First-principles data

formula & case & theory & remark & energy relative to the monoclinic phase [meV per formula unit] \\
\hline
(Al, W)-codoped t-ZrO2 (P42/nmc) with dopants on 12.5% and 6.25% of cation sites, respectively & fully relaxed, single Zr26Al4W2O64 SQS & LDA & the same calculation in r2SCAN+rVV10 missed its lab check; the tetragonal cell is distorted, and is tetragonal only on average & -7.8 \\